First-principles data

monoclinic (P21/c) ZrO2 with Er on 12.5% of the cation sites and compensating vacancies on 3.12% of the O sites, stress-free, one quasi-random Zr28Er4O62 cell
functional: PBEsol
remark: not checked against measurements
mean optical dielectric constant: 5.11

tetragonal (P42/nmc) HfO2, clamped to the polar phase's (101) plane at -2% biaxial strain, in its own lowest orientation
functional: r2SCAN+rVV10
remark: not checked against measurements
mean optical dielectric constant: 4.76

charge-compensated Al/Ti co-doped polar orthorhombic HfO2 (Pca2_1) with Al on 6.25% and Ti on 3.12% of cation sites and vacancies on 1.56% of O sites, 0 GPa, Hf29Al2TiO63 quasirandom supercell, single configuration
functional: r2SCAN
remark: not checked against measurements
mean optical dielectric constant: 4.65

orthorhombic Pca21 ZrO2 in which Ce occupies 12.5% of the cation sites as a cluster of neighbouring dopants, fully relaxed Zr28Ce4O64 supercell
functional: LDA
remark: not checked against measurements
mean optical dielectric constant: 5.80

tetragonal (P42/nmc) ZrO2 with Tb on 6.25% of the cation sites and compensating vacancies on 1.56% of the O sites, stress-free, one quasi-random Zr30Tb2O63 cell
functional: LDA
remark: not checked against measurements
mean optical dielectric constant: 5.53

tetragonal (P42/nmc) HfO2 with Gd on 12.5% of the cation sites and Ta on 12.5% of the cation sites, stress-free, one quasi-random Hf24Gd4Ta4O64 cell
functional: PBEsol
remark: not checked against measurements; the tetragonal cell is distorted, and is tetragonal only on average
mean optical dielectric constant: 5.21

Hf0.5Zr0.5O2 in the tetragonal P42/nmc structure with Ga replacing 6.25% of the cations, charge-balanced by vacancies on 1.56% of the O sites, εxx = εyy = -3% referred to the polar phase's (001) plane, this phase's own lowest-energy orientation, one SQS realization, Hf15Zr15Ga2O63
functional: PBEsol
remark: not checked against measurements
mean optical dielectric constant: 5.29

tetragonal (P42/nmc) HfO2 with Ti on 12.5% of the cation sites, clamped to the polar phase's (111) plane at -2% biaxial strain, in its own lowest orientation, one quasi-random Hf28Ti4O64 cell
functional: r2SCAN
remark: not checked against measurements; the tetragonal cell is distorted, and is tetragonal only on average
mean optical dielectric constant: 4.86

monoclinic (P21/c) Hf0.25Zr0.75O2, stress-free, one quasi-random Zr24Hf8O64 cell
functional: HSE06
remark: not checked against measurements
mean optical dielectric constant: 4.45

polar orthorhombic (Pca21) ZrO2 with La on 6.25% of the cation sites, Ge on 3.12% of the cation sites and compensating vacancies on 1.56% of the O sites, stress-free, one quasi-random Zr29La2GeO63 cell
functional: r2SCAN+rVV10
remark: not checked against measurements
mean optical dielectric constant: 4.97

polar o-Hf0.5Zr0.5O2 co-doped with cation-site Gd (6.25%) and anion-site F (3.12%), 0 GPa, Hf15Zr15Gd2O62F2 quasirandom supercell, single configuration
functional: PBEsol
remark: not checked against measurements
mean optical dielectric constant: 5.21

orthorhombic ZrO2 (Pca21, No. 29) with 6.25% of its cations replaced by La, one (001) cation plane being filled before the adjacent one is started, and 1.56% of its O sites left vacant to balance the charge, fully relaxed Zr30La2O63 supercell
functional: r2SCAN+rVV10
remark: not checked against measurements
mean optical dielectric constant: 5.02

monoclinic (P21/c) Hf0.5Zr0.5O2 with La on 12.5% of the cation sites, Si on 6.25% of the cation sites and compensating vacancies on 3.12% of the O sites, stress-free, one quasi-random Hf13Zr13La4Si2O62 cell
functional: LDA
remark: not checked against measurements
mean optical dielectric constant: 4.92

HfO2 (polar orthorhombic Pca2₁) doped with Al on 18.8% of the cation sublattice and charge-balanced by vacancies on 4.69% of O sites, 0 GPa, Hf26Al6O61 quasirandom supercell, single configuration
functional: LDA
remark: not checked against measurements; the polar phase is strongly distorted
mean optical dielectric constant: 4.82

ZrO2 (polar orthorhombic Pca2₁) doped with Mn on 9.38% of the cation sublattice and charge-balanced by vacancies on 4.69% of O sites, 0 GPa, Zr29Mn3O61 quasirandom supercell, single configuration
functional: r2SCAN+rVV10
remark: not checked against measurements; a more distorted form of the stress-free polar phase is lower
mean optical dielectric constant: 5.01

polar orthorhombic (Pca21) HfO2 with Gd on 6.25% of the cation sites, Si on 3.12% of the cation sites and compensating vacancies on 1.56% of the O sites, stress-free, one quasi-random Hf29Gd2SiO63 cell
functional: LDA
remark: not checked against measurements
mean optical dielectric constant: 5.05

Hf0.5Zr0.5O2 in the tetragonal P42/nmc structure with Tb replacing 12.5% of the cations, charge-balanced by vacancies on 3.12% of the O sites, 0 GPa, Hf14Zr14Tb4O62 quasirandom supercell, single configuration
functional: HSE06
remark: not checked against measurements; the tetragonal cell is distorted, and is tetragonal only on average; nearer to cubic than to tetragonal
mean optical dielectric constant: 4.49

ZrO2 in the tetragonal P42/nmc structure with Al replacing 3.12% of the cations and F replacing 1.56% of the anions, 0 GPa, Zr31AlO63F quasirandom supercell, single configuration
functional: r2SCAN+rVV10
remark: not checked against measurements
mean optical dielectric constant: 5.02

polar orthorhombic ZrO2 (space group Pca2_1) with 6.25% of the cations replaced by Ca and 6.25% by W, 0 GPa, Zr28Ca2W2O64 quasirandom supercell, single configuration
functional: PBEsol
remark: not checked against measurements
mean optical dielectric constant: 5.57

(Gd, Nb)-codoped t-ZrO2 (P42/nmc) with dopants on 6.25% and 6.25% of cation sites, respectively, 0 GPa, Zr28Gd2Nb2O64 quasirandom supercell, single configuration
functional: HSE06
remark: not checked against measurements
mean optical dielectric constant: 4.74

P42/nmc tetragonal ZrO2 containing 3.12% tellurium on the metal sites, 0 GPa, Zr31TeO64 quasirandom supercell, single configuration
functional: PBEsol
remark: not checked against measurements
mean optical dielectric constant: 5.70

polar orthorhombic Hf0.5Zr0.5O2 with C substituting for 6.25% of the cations, 0 GPa, Hf15Zr15C2O64 quasirandom supercell, single configuration
functional: r2SCAN+rVV10
remark: not checked against measurements
mean optical dielectric constant: 4.74

t-phase Hf0.5Zr0.5O2 (space group P42/nmc), εxx = εyy = -1% referred to the polar phase's (111) plane, this phase's own lowest-energy orientation, one SQS realization, Hf16Zr16O64
functional: LDA
remark: not checked against measurements
mean optical dielectric constant: 5.41

polar orthorhombic (Pca21) ZrO2 with Zn on 6.25% of the cation sites and compensating vacancies on 3.12% of the O sites, stress-free, one quasi-random Zr30Zn2O62 cell
functional: r2SCAN
remark: not checked against measurements
mean optical dielectric constant: 4.93

monoclinic (P21/c) HfO2 with Al on 12.5% of the cation sites and F on 6.25% of the anion sites, stress-free, one quasi-random Hf28Al4O60F4 cell
functional: PBEsol
remark: not checked against measurements
mean optical dielectric constant: 4.65

tetragonal (P42/nmc) HfO2 with La on 6.25% of the cation sites and Ta on 6.25% of the cation sites, clamped to the polar phase's (001) plane at 0% biaxial strain, in its own lowest orientation, one quasi-random Hf28La2Ta2O64 cell
functional: PBEsol
remark: not checked against measurements; the tetragonal cell is distorted, and is tetragonal only on average
mean optical dielectric constant: 5.14

HfO2 (polar orthorhombic Pca2₁) doped with Y on 12.5% of the cation sublattice and charge-balanced by vacancies on 3.12% of O sites, 0 GPa, Hf28Y4O62 quasirandom supercell, single configuration
functional: r2SCAN
remark: not checked against measurements
mean optical dielectric constant: 4.56

polar orthorhombic HfO2 with Zr substituting for 75% of the cations, 0 GPa, Zr24Hf8O64 quasirandom supercell, single configuration
functional: HSE06
remark: not checked against measurements
mean optical dielectric constant: 4.62

neodymium-doped ZrO2, monoclinic P21/c polymorph, 12.5% cation-site substitution, 3.12% of O sites vacant as compensation, 0 GPa, Zr28Nd4O62 quasirandom supercell, single configuration
functional: LDA
remark: not checked against measurements
mean optical dielectric constant: 5.16

polar o-HfO2 co-doped with cation-site La (6.25%) and anion-site F (3.12%), 0 GPa, Hf30La2O62F2 quasirandom supercell, single configuration
functional: HSE06
remark: not checked against measurements
mean optical dielectric constant: 4.34

monoclinic ZrO2 (P21/c) alloyed with In and Nb at 12.5% and 12.5% of the metal sites, respectively, 0 GPa, Zr24In4Nb4O64 quasirandom supercell, single configuration
functional: r2SCAN
remark: not checked against measurements
mean optical dielectric constant: 4.97

ZrO2 in the tetragonal P42/nmc structure with Fe replacing 18.8% of the cations, charge-balanced by vacancies on 4.69% of the O sites, 0 GPa, Zr26Fe6O61 quasirandom supercell, single configuration
functional: r2SCAN+rVV10
remark: not checked against measurements; the tetragonal cell is distorted, and is tetragonal only on average
mean optical dielectric constant: 5.30